Computed values

1. barium strontium titanium oxide BaSr2TiO5 (space group Immm): r2SCAN Ti–O nearest-neighbor distance 1.94 Å, Sr–O nearest-neighbor distance 2.50 Å, Ba–O nearest-neighbor distance 2.91 Å
2. Sc-Cu-Zn compound Sc5CuZn4 (space group P4/mmm): r2SCAN Sc–Cu nearest-neighbor distance 2.82 Å, Sc–Zn nearest-neighbor distance 2.87 Å
3. Cs4U(SCN)8 (space group P4/n): r²SCAN+rVV10 C–N nearest-neighbor distance 1.18 Å, C–S nearest-neighbor distance 1.61 Å, U–N nearest-neighbor distance 2.41 Å, Cs–N nearest-neighbor distance 3.25 Å
4. NpV2PoO8 (space group Cm): r²SCAN+U V–O nearest-neighbor distance 1.70 Å, Po–O nearest-neighbor distance 2.11 Å, Np–O nearest-neighbor distance 2.29 Å
5. Ti2GaC (space group R3m): r2SCAN Ti–C nearest-neighbor distance 2.09 Å, Ti–Ga nearest-neighbor distance 2.84 Å
6. Ta-Au compound Ta3Au (space group P4/mmm): r2SCAN minimum Ta–Ta interatomic distance 2.82 Å, Ta–Au nearest-neighbor distance 2.88 Å
7. magnesium chromium bromide Mg3CrBr8 (space group C2/m): r²SCAN+U+rVV10 Cr–Br nearest-neighbor distance 2.55 Å, Mg–Br nearest-neighbor distance 2.64 Å
8. Rh-Pt compound Rh6Pt (space group C2/m): r2SCAN minimum Rh–Rh interatomic distance 2.66 Å, Rh–Pt nearest-neighbor distance 2.71 Å
9. Y6BiAs3S2 (space group C2/m): r2SCAN Y–As nearest-neighbor distance 2.81 Å, Y–S nearest-neighbor distance 2.84 Å, Y–Bi nearest-neighbor distance 3.02 Å
10. Ti-Pd-Pt compound Ti2PdPt5 (space group Pbam): r2SCAN Pd–Pt nearest-neighbor distance 2.76 Å, minimum Pt–Pt interatomic distance 2.76 Å, Ti–Pt nearest-neighbor distance 2.76 Å
11. Y-Sc-Ir compound YScIr2 (space group Fm-3m): r2SCAN Sc–Ir nearest-neighbor distance 2.87 Å, Y–Ir nearest-neighbor distance 2.87 Å
12. sodium molybdenum oxide Na6Mo10O33 (space group P-1): r2SCAN Mo–O nearest-neighbor distance 1.70 Å, Na–O nearest-neighbor distance 2.31 Å
13. La2VIr3Ge4 (space group P-4m2): r2SCAN Ir–Ge nearest-neighbor distance 2.50 Å, V–Ge nearest-neighbor distance 2.55 Å, La–Ge nearest-neighbor distance 3.30 Å
14. calcium iron iridium phosphide CaFeIrP2 (space group I-4m2): r2SCAN Fe–P nearest-neighbor distance 2.32 Å, Ir–P nearest-neighbor distance 2.32 Å, Ca–P nearest-neighbor distance 3.11 Å
15. NaMgScF6 (space group P-31c): r2SCAN Mg–F nearest-neighbor distance 1.99 Å, Sc–F nearest-neighbor distance 2.02 Å, Na–F nearest-neighbor distance 2.34 Å
16. Pd5Au2In (space group I4/mmm): r2SCAN Pd–In nearest-neighbor distance 2.80 Å, minimum Pd–Pd interatomic distance 2.80 Å, Pd–Au nearest-neighbor distance 2.84 Å